Computed values

Task: estimate the HISS + one-dimensional multiphonon theory with HSE06 coupling result for a substitutional Zn dopant complexed with a substitutional Se dopant (Zn$_\text{Si}$–Se$_\text{Si}$) in silicon (spin magnetic moments of 1 and 0 μB in charge states +1 and 0, respectively) (remark: the carrier changes its orbital on the way; from an extrapolated curve; such values missed their lab check badly, and real capture can be far faster).
Answer: direct multiphonon-emission cross section for valence-band hole capture at room temperature, q = 0 6e-14 cm²

Task: estimate the r2SCAN + one-dimensional multiphonon theory with HSE06 coupling result for a Fe-on-Ti substitution (Fe$_\text{Ti}$) in anatase titanium dioxide (spin magnetic moments of 4 and 5 μB in charge states 0 and -1, respectively) (remark: the carrier changes its orbital on the way; the host also self-traps holes; from an extrapolated curve; other routes probably dominate; such values missed their lab check badly, and real capture can be far faster).
Answer: direct multiphonon-emission cross section for valence-band hole capture at room temperature, q = -1 5.6e-17 cm²

Q: What does HISS + one-dimensional multiphonon theory with HSE06 coupling give for Mo on Al's site in wurtzite AlN (space group P63mc) (net spin 3 μB at charge 0 and 4 μB at charge -1, in a metastable form at charge 0) (remark: such values missed their lab check badly, and real capture can be far faster)?
A: The electron trapping cross-section at room temperature, direct multiphonon mechanism, trap charge 0 before capture is 1.3e-18 cm².

Task: estimate the HISS + one-dimensional multiphonon theory with HSE06 coupling result for B on Ga's site next to a vacancy of N in wurtzite GaN (space group P63mc) (net spin 0 μB at charge +3 and 1 μB at charge +2) (remark: one charge is never the lowest (negative U); from an extrapolated curve; other routes probably dominate; such values missed their lab check badly, and real capture can be far faster).
Answer: electron trapping cross-section at room temperature, direct multiphonon mechanism, trap charge +3 before capture 9.7e-20 cm²